Compound & Space group & Functional & g(E$_{F}$) [per eV per atom] \\
\hline
strontium bismuth telluride (Sr$_{8}$Bi$_{5}$Te) & #82 & r2SCAN+rVV10 & 0.51 \\
La3Co4Sn4 & I-43m & r2SCAN meta-GGA & 0.43 \\